Ni₂LaMgP₂ (No. 164) / PET-OMat-S (machine-learned potential) (remark: without LO-TO splitting) / top zone-centre optical mode 312 1/cm